First-principles data

1. Al<sub>2</sub>BeSeTe<sub>3</sub> in P1: r²SCAN+rVV10 formation energy from the elements -0.62 eV atom⁻¹
2. C<sub>3</sub>TaTi<sub>4</sub>V in P3m1: PET-OMat-S (machine-learned potential) formation energy from the elements -0.60 eV atom⁻¹
3. L21 InPd<sub>2</sub>Ti: PBEsol formation energy from the elements -0.60 eV atom⁻¹
4. AlAs<sub>4</sub>GaIn<sub>4</sub>Sb<sub>2</sub> in P1: r2SCAN formation energy from the elements -0.35 eV atom⁻¹
5. AsNiY in P6<sub>3</sub>/mmc: PBEsol formation energy from the elements -1.11 eV atom⁻¹
6. Ga<sub>3</sub>RhSr in I4mm: LDA formation energy from the elements -0.57 eV atom⁻¹
7. Lu3GaAlN5 in I4mm: PBEsol formation energy from the elements -1.25 eV atom⁻¹
8. C<sub>5</sub>Si<sub>2</sub>Ta<sub>2</sub>Ti in P3m1: PBEsol formation energy from the elements -0.06 eV atom⁻¹
9. NiGeO3 in R3c: r2SCAN (remark: not the ground state) formation energy from the elements -1.51 eV atom⁻¹
10. AuCsTe in Cmcm: PBEsol+D3(BJ) formation energy from the elements -0.53 eV atom⁻¹
11. CaMg<sub>3</sub>Se<sub>4</sub> in Cm: PBEsol formation energy from the elements -1.33 eV atom⁻¹
12. BaAu2AgZn2 in P-3m1: PBEsol formation energy from the elements -0.39 eV atom⁻¹